First-principles data

[DFT-r2SCAN] amorphous indium gallium zinc oxide with an atomic ratio of In:Ga:Zn = 1:2:1, O atom (bonded to 1 In and 2 Ga; 3.34 Å from the defect) at an O vacancy (charge +2; the missing O was bonded to 1 In and 3 Ga; nearest metals In at 2.0 Å, Ga at 2.3 Å, Ga at 2.3 Å, Ga at 2.6 Å and Ga at 3.4 Å) (remark: such values missed their lab check; a learned potential made the glass; includes a lasting rearrangement of the glass): C_Q(¹⁷O) = 6.61 MHz, electric-field-gradient (EFG) asymmetry η = 0.34
[LAK on r²SCAN geometries] indium zinc oxide (amorphous, 1 In per 3 Zn), O atom (bonded to 1 In and 3 Zn; 3.55 Å from the defect) at an O vacancy with one H 2.5 Å away (charge -1; as H on metal; the missing O was bonded to 1 In and 3 Zn; the metals nearest to the vacant site are Zn at 1.5 Å, Zn at 1.7 Å, In at 2.1 Å, Zn at 2.1 Å and Zn at 3.1 Å) (remark: such values missed their lab check; a learned potential made the glass; it may ionize in a larger cell; metals trap two of the electrons, and in HSE06 such forms are almost never as stable as charge +1): C_Q(¹⁷O) = 3.32 MHz
[DFT-r2SCAN] amorphous indium gallium zinc oxide with an atomic ratio of In:Ga:Zn = 3:2:1, O atom (of a hydroxyl; neighbours Ga at 1.97 Å (which has 5 O), In at 2.22 Å (6 O), In at 2.47 Å (6 O); H at 0.975 Å; 0.97 Å from the defect) at interstitial H (charge +1; as a hydroxyl; nearest metals Ga at 2.4 Å, In at 2.6 Å, Ga at 2.7 Å, Ga at 2.7 Å and In at 3.2 Å) (remark: such values missed their lab check; a learned potential made the glass; the sign means little, as η is near 1): C_Q(¹⁷O) = -5.90 MHz, electric-field-gradient (EFG) asymmetry η = 0.87
[HSE06 on r²SCAN geometries] amorphous In-Ga oxide (In:Ga = 1:1), O atom (bonded to 2 In and 1 Ga; 2.63 Å from the defect) at an O vacancy holding two H (charge +2; as one H on metal and a hydroxyl; the missing O was bonded to 2 In and 2 Ga; nearest metals Ga at 2.0 Å, In at 2.3 Å, Ga at 2.3 Å, In at 3.0 Å and In at 3.3 Å) (remark: such values missed their lab check; a learned potential made the glass): C_Q(¹⁷O) = 6.25 MHz
[HSE06 on r²SCAN geometries] amorphous In-Ga-Zn oxide (In:Ga:Zn = 1:3:6), O atom (neighbours Ga at 1.83 Å (which has 4 O), Zn at 1.98 Å (4 O), Zn at 2.02 Å (4 O), Zn at 2.27 Å (4 O); 2.4 Å from the defect) at interstitial H (charge -1; as H on metal; nearest metals Zn at 1.7 Å, Zn at 1.8 Å, Zn at 1.9 Å, Zn at 2.4 Å and Ga at 3.1 Å) (remark: such values missed their lab check; a learned potential made the glass; usually not the lowest form at this charge; includes a lasting rearrangement of the glass; the sign means little, as η is near 1): C_Q(¹⁷O) = 3.34 MHz, electric-field-gradient (EFG) asymmetry η = 0.98
[LAK on r²SCAN geometries] indium gallium oxide (amorphous, 1 In per 2 Ga), O atom (bonded to 1 In and 2 Ga; 3.16 Å from the defect) at interstitial H (charge +1; as a hydroxyl; nearest metals Ga at 2.4 Å, In at 2.6 Å, In at 2.7 Å, In at 2.9 Å and Ga at 3.1 Å) (remark: such values missed their lab check; a learned potential made the glass): C_Q(¹⁷O) = 3.29 MHz
[HSE06 on r²SCAN geometries] indium zinc oxide (amorphous, 1 In per 2 Zn), O atom (bonded to 1 In and 3 Zn; 3.39 Å from the defect) at an O vacancy (charge 0; the missing O was bonded to 2 In and 1 Zn; nearest metals Zn at 1.6 Å, In at 1.7 Å, In at 1.8 Å, In at 3.3 Å and Zn at 3.6 Å) (remark: such values missed their lab check; a learned potential made the glass): C_Q(¹⁷O) = 3.28 MHz
[LAK on r²SCAN geometries] amorphous indium gallium zinc oxide with an atomic ratio of In:Ga:Zn = 2:1:3, O atom (bonded to 2 In and 2 Zn; 2.98 Å from the defect) at an O vacancy holding one H (charge +1; as H on metal; the missing O was bonded to 4 In; nearest metals In at 2.1 Å, In at 2.2 Å, In at 2.4 Å, In at 2.7 Å and Zn at 3.0 Å) (remark: such values missed their lab check; a learned potential made the glass): C_Q(¹⁷O) = 2.70 MHz
[HSE06 on r²SCAN geometries] amorphous In-Ga-Zn oxide (In:Ga:Zn = 1:3:2), O atom (bonded to 1 In, 1 Ga and 2 Zn at 1.91 to 2.16 Å), defect-free, quenched sample 8 (remark: such values missed their lab check; a learned potential made the glass): C_Q(¹⁷O) = 3.53 MHz
[DFT-r2SCAN] amorphous In-Ga oxide (In:Ga = 3:1), O atom (bonded to 3 In and 1 Ga; to 2 In and 1 Ga without the defect; 3.43 Å from the defect) at interstitial H (charge -1; as a hydroxyl; nearest metals In at 2.6 Å, In at 2.6 Å, In at 3.0 Å, In at 3.0 Å and Ga at 3.2 Å) (remark: such values missed their lab check; a learned potential made the glass; it may ionize in a larger cell; metals trap two of the electrons, and in HSE06 such forms are almost never as stable as charge +1; includes a lasting rearrangement of the glass): C_Q(¹⁷O) = -2.48 MHz, electric-field-gradient (EFG) asymmetry η = 0.21
[LAK on r²SCAN geometries] gallium zinc oxide (amorphous, 1 Ga per 2 Zn), O atom (bonded to 1 Ga and 2 Zn; 2.56 Å from the defect) at interstitial H (charge -1; as a hydroxyl; nearest metals Ga at 2.3 Å, Ga at 2.5 Å, Ga at 2.5 Å, Zn at 3.0 Å and Zn at 3.5 Å) (remark: such values missed their lab check; a learned potential made the glass; metals trap two of the electrons, and in HSE06 such forms are almost never as stable as charge +1): C_Q(¹⁷O) = 4.23 MHz
[HSE06 on r²SCAN geometries] amorphous indium gallium zinc oxide with an atomic ratio of In:Ga:Zn = 2:3:1, O atom (neighbours Ga at 1.89 Å (which has 4 O), Ga at 1.93 Å (5 O), In at 2.23 Å (6 O), In at 2.51 Å (5 O); 3.37 Å from the defect) at an O vacancy holding one H (charge +1; as H on metal; the missing O was bonded to 1 In, 1 Ga and 2 Zn; nearest metals Zn at 1.9 Å, Zn at 2.0 Å, Ga at 2.1 Å, In at 2.4 Å and In at 3.3 Å) (remark: such values missed their lab check; a learned potential made the glass; the sign means little, as η is near 1): C_Q(¹⁷O) = -2.26 MHz, electric-field-gradient (EFG) asymmetry η = 0.96